First-principles data

| Crystal | Functional | Al–O bond length in the adsorbate [Å] | C–O bond length in the adsorbate [Å] |
|---|---|---|---|
| Al(N(CH3)2)2(CH3O) adsorbed on Al-terminated Al3Ta(110) | rev-vdW-DF2 | 1.86 | 1.43 |